DFT results

triclinic Cu2ZnSiTe2Se2 (space group No. 1) | rMS-RPBEl (remark: doubtful: it includes the strain energy of another functional's geometry) | ΔE_f: -0.21 eV per atom
hexagonal NbNi2 (space group No. 194) | SevenNet-0 (machine-learned potential) | ΔE_f: -0.20 eV per atom
monoclinic AgAuTa2S6 (space group No. 12) | MACE-MPA-0 (machine-learned potential) | ΔE_f: -0.58 eV per atom
Rh4Pt5Zn (space group P4/mmm) | DFT-HSE06 (remark: doubtful: it includes the strain energy of another functional's geometry) | ΔE_f: -0.15 eV per atom
tetragonal Cd5S4Se (space group No. 82) | WC (remark: doubtful: it includes the strain energy of another functional's geometry) | ΔE_f: -0.62 eV per atom
rhombohedral Nb2Mo2O11 (space group No. 166) | r2SCAN+D3(BJ) | ΔE_f: -2.44 eV per atom
trigonal Hf3Zr2TaN6 (space group No. 156) | DFT-r2SCAN | ΔE_f: -1.75 eV per atom
CdZn2HgTe4 (space group I-4) | DFT-PBEsol | ΔE_f: -0.33 eV per atom
monoclinic Ba3CaTe4 (space group No. 13) | SCAN (remark: doubtful: it includes the strain energy of another functional's geometry) | ΔE_f: -1.96 eV per atom
BiSbSeTe2 (space group Cm), sheet, 1 layer | r2SCAN+D4 (remark: doubtful: it includes the strain energy of another functional's geometry) | ΔE_f: -0.23 eV per atom
orthorhombic Ag3AuIn8 (space group No. 72) | DFT (LDA) (remark: doubtful: it includes the strain energy of another functional's geometry) | ΔE_f: -0.08 eV per atom
tetragonal TiNi2Si3 (space group No. 139) | DFT-PBEsol | ΔE_f: -0.61 eV per atom
hexagonal TaMoSi (space group No. 189) | DFT-HSE06 (remark: doubtful: it includes the strain energy of another functional's geometry) | ΔE_f: -0.63 eV per atom
monoclinic NbB3 (space group No. 15) | vdW-DF2 (remark: doubtful: it includes the strain energy of another functional's geometry) | ΔE_f: -0.33 eV per atom
trigonal RbScGeBr6 (space group No. 149) | DFT-PBEsol | ΔE_f: -1.52 eV per atom
monoclinic Ni2Se3S (space group No. 12) | MS0 (remark: doubtful: it includes the strain energy of another functional's geometry) | ΔE_f: -0.28 eV per atom